r2SCAN gives a self-supporting film (orientation (111), thickness 1.23 nm) of CoSi2 [Fm-3m] (12-atomic-layer slab, Si-terminated on both sides, unrelaxed spacing of 0.77 Å to the subsurface Co layer, ordered O adlayer of 8.2 atoms/nm² on the top surface) an O height above the topmost atom of the film of 1.00 angstrom and a shortest O–Si adsorbate–substrate distance of 1.60 angstrom.